| Crystal | Space group | measured | Theory | Result |
|---|---|---|---|---|
| Be<sub>3</sub>SiSb<sub>2</sub>Te<sub>2</sub> | P-4m2, no. 115 | - | r2SCAN+rVV10 | G-modulus 44 GPa; Young's modulus 106 GPa |
| K<sub>4</sub>CuIn<sub>5</sub>Se<sub>10</sub> | Cc, no. 9 | - | r2SCAN+rVV10 | total magnetic moment per atom 0.00 μB per atom |
| Tc<sub>5</sub>Si<sub>3</sub> | P4/mmm, no. 123 | - | r²SCAN | E<sub>form</sub> -0.43 eV atom⁻¹ |
| Sc3BeB5 | R32 | - | r2SCAN+rVV10 | volume 10.6 Å^3/atom |
| ScHfTi | P-6m2, no. 187 | - | r²SCAN | E<sub>form</sub> 0.10 eV atom⁻¹ |
| PdHg | P63/mmc | - | PBEsol, quasi-harmonic to first order | PBEsol coefficient of linear thermal expansion (CLTE) at 300 K, averaged over the three axes 16.8 ppm/K; PBEsol mean coefficient of linear thermal expansion (CLTE) between 300 and 1000 K 17.0 ppm/K; average Grüneisen parameter at 300 K (PBEsol) 2.49; PBEsol thermal pressure coefficient at 300 K 5.82 MPa/K |
| Ta<sub>2</sub>VWRe<sub>4</sub> | R-3m, no. 166 | - | r²SCAN | volume 15.4 Å^3/atom |
| ordered Ga<sub>0.2</sub>Al<sub>0.8</sub>N | I-4m2, no. 119 | - | HSE | total magnetic moment per atom 0.00 μB per atom |
| Rb<sub>6</sub>Cr<sub>7</sub>Te<sub>10</sub> | Amm2, no. 38 | - | HSE | calculated E<sub>gap</sub> 1.57 eV |
| ScIr3B | Pm-3m | - | r²SCAN | hyperbolic window width ΔE 0.00 eV; C*<sub>ab</sub> 9; CIELAB L* 74; CIELAB a* -2; CIELAB yellow-blue coordinate b* -8; lowest plasma energy E<sub>p</sub> over electric-field directions 4.05 eV |
| SnS<sub>2</sub> | Fd-3m, no. 227 | SnS2 (berndtite, P-3m1): bulk modulus = 29 GPa (single crystal, isothermal, linear P-V fit to 5 GPa, static compression) | r²SCAN | K<sub>0</sub> 45 GPa |
| LiAl3H | P4/nmm | - | r²SCAN | density 2.18 g/cm^3; energy relative to the most stable decomposition products 109 meV per atom; density of states at the Fermi energy 0.24 per eV per atom |